Computed values

Calculations on the loss of one H atom from adsorbed CH₃OH to the Rh(211) surface, leaving CH₃O* and H* with r2SCAN+rVV10//rev-vdW-DF2 (remark: the same calculation in rev-vdW-DF2 missed its lab check; the slab's lower magnetic state isn't used) yield an activation barrier from the adsorbed reactant of 0.54 eV and an energy of the transition state relative to the gas-phase reactant of -0.44 eV.
With RPBE//rev-vdW-DF2, we obtain for Br atom transfer from adsorbed SiBr₃I to the Si-terminated (112) surface of tetragonal MoSi₂, leaving SiBr₂I* (remark: an adsorbate has partly split; the reactant is unbound in this method, so this means little; the top lies below the separated reactants or products) an activation barrier from the adsorbed reactant of -0.01 eV.
With rev-vdW-DF2, we obtain for scission of CH₃O* into CH₃* and O* on the (011) face of PtSi terminated by Si (axes b < a < c) (remark: this method missed its lab check) an activation barrier from the adsorbed reactant of 2.16 eV.
Calculations on the reaction TaCp(CO)* → Ta(CO)* + (Cp)* on Al-terminated Al3Ta(110) with RPBE//rev-vdW-DF2 (remark: only an estimate, as no saddle converged) yield an activation barrier from the adsorbed reactant of 2.53 eV.
Calculations on the reaction RuH2(PF3)3* → RuH2(PF3)2* + PF3* on Ru(0001) with rev-vdW-DF2 (remark: this method missed its lab check; an earlier saddle may be higher) yield an activation barrier from the adsorbed reactant of 0.16 eV.
Calculations on Ta(CH₃)₂(ads) → Ta(CH₃)(ads) + CH₃(ads) on ε-TaN(101̄1) (N termination) with RPBE//rev-vdW-DF2 yield an activation barrier from the adsorbed reactant of 0.77 eV.
Calculations on the reaction Sc(CH3NCH2)(N(CH3)2)* → Sc(N(CH3)2)* + CH3NCH2* on Al/Sc-terminated Al3Sc(111) with optB88-vdW//rev-vdW-DF2 (remark: the same calculation in rev-vdW-DF2 missed its lab check) yield an activation barrier from the adsorbed reactant of 1.00 eV.
Calculations on the surface reaction CC(O)O_ads → CO₂_ads + C_ads over Cu(111) with r2SCAN+rVV10//rev-vdW-DF2 (remark: the same calculation in rev-vdW-DF2 missed its lab check) yield an activation barrier from the adsorbed reactant of 0.78 eV.
With r2SCAN+rVV10//rev-vdW-DF2, we obtain for the dissociation of Mo(H₂O)(NH₂)* into Mo(NH₂)* and H₂O* on Mo/N-terminated β-Mo₂N(001) (remark: the same calculation in rev-vdW-DF2 missed its lab check; the saddle is mainly another motion than the bond's breaking) an activation barrier from the adsorbed reactant of 0.65 eV.
With rev-vdW-DF2, we obtain for the reaction SiFCH3* → SiCH3* + F* on Si-terminated NbSi2(10-12) (remark: this method missed its lab check; the surface itself rearranges) an activation barrier from the adsorbed reactant of 0.30 eV.
With rev-vdW-DF2, we obtain for SiH₃F(ads) → SiH₃(ads) + F(ads) on Ni-terminated δ-Ni₂Si(100) (axes b < a < c) (remark: this method missed its lab check; it probably has a faster way to split; only an estimate, as no saddle converged) an activation barrier from the adsorbed reactant of 0.83 eV and an energy of the transition state relative to the gas-phase reactant of -0.97 eV.
Calculations on the reaction CH3NHCH2CH* → CH3NCH2CH* + H* on Ni/Si-terminated NiSi(111) with r2SCAN+rVV10//rev-vdW-DF2 (remark: the same calculation in rev-vdW-DF2 missed its lab check; the surface itself rearranges; the barrier may be far too high, as the path may not begin at the reactant's lowest pose) yield an activation barrier from the adsorbed reactant of 1.06 eV.